Calculations on the reaction NH3(g) → NH2* + H* (dissociative adsorption; NH2 goes to the Ga atom and H to the N atom) at two bonded surface atoms (bare Ga and bare N) on clean (101̄0) surface of GaN (1.32 nm² cell) with r2SCAN+rVV10 yield a TS distance between the N and Ga atoms that become bonded of 1.98 Å, a TS distance between the H and N atoms that become bonded of 1.39 Å, a d(N–H) at the TS (bond cleaved) of 1.27 Å and a lower bound on the size of the imaginary frequency along the reaction coordinate at the TS of 1379 1/cm.